First-principles data

r²SCAN gives CoNiSi₄ (space group R3̄m) a r2SCAN electron-phonon resistivity at 300 K in the lowest-resistivity direction of 6.32 μΩ cm, a maximum-to-minimum directional resistivity ratio from the r²SCAN functional of 1.05, a ρph(77 K) from Ziman's formula with r2SCAN of 0.50 μΩ cm, a r2SCAN relative temperature coefficient of the electron-phonon resistivity, d(ln ρ)/dT, at 300 K of 0.429 % per K, a Drude relaxation time at 300 K (r2SCAN) of 22.6 fs and a ħω_p (r²SCAN) of 5.81 eV.